## orthorhombic samarium scandate (SmScO₃) (Pnma, orthorhombic), vacancy on the oxygen sublattice (VO)
the study of a defect in DD-RSH-CAM (with r²SCAN's lattice and size correction) results
remark: 4f levels left out
defect's deepest level by DD-RSH-CAM, from the nearer band edge: 3.55 eV
anion vacancy's donor level below the conduction-band bottom, by DD-RSH-CAM: 2.61 eV